Computed values

bare W(110) versus amorphous Si3N4 with 4.3 NH2 and 4.3 NH per nm², initial uptake of MoCl5 after the inhibitor 1,3-dimethylimidazol-2-ylidene (100 Pa; a full layer wherever it stays), precursor at 10 Pa; transition-state theory on rev-vdW-DF2//r²SCAN+rVV10 (no better than guessing on published processes) (remark: this method missed its lab check on sticking probabilities; first steps on ideal surfaces, not a film's selectivity; one patch of a glass that a learned potential made; the slab has a lower form; this approach missed its lab check on selectivity; uptake on Si3N4 may be too high; uptake on W(110) may be too high); base-10 logarithm of the uptake rate on W(110) relative to Si3N4 at 250 °C 0.0; base-10 logarithm of the uptake rate on W(110) relative to Si3N4 at 400 °C 0.5